First-principles data

crystal, space group, system, theory, remark, m_e* [m₀]
CFN, Imm2, pressurized to 3 GPa, DFT-LDA, -, 0.93
PbHfO3 (lead hafnium oxide), Amm2, with the lattice vectors of PbTiO3, r2SCAN meta-GGA, -, 0.30
CuZnHgBSe4, I-4, -, GGA-PBEsol, doubtful: the gap is so narrow that the bands may be inverted, 0.05
HgPb2ZnSeTe3, Pmm2, -, TASK, -, 0.40
Al2Se5, C2/m, pressurized to 1.5 GPa, r2SCAN+D3(BJ), -, 0.27
Cd2HgZnS4, Pm, (001) in-plane biaxial strain of +3%, r2SCAN meta-GGA, -, 0.13
rhombohedral Al4C3, R-3m, +2.25% shear strain between [0001] and [11-20], r2SCAN meta-GGA, doubtful, 0.36
C2H7N3O2, P-1, -, rVV10, -, 3.35